rutile titanium(IV) oxide, point defect Y_{Ti}, in the q = -1 charge state
functional: r²SCAN
remark: such values missed their lab check, which had only other elements
average change in titanium 2p binding energy from its perfect-crystal value for 2 atoms 3.0 Å from the defect center (initial-state approximation): -0.32 eV
average change in titanium 2p binding energy from its perfect-crystal value for 3 atoms 3.6 Å from the defect center (initial-state approximation): -0.04 eV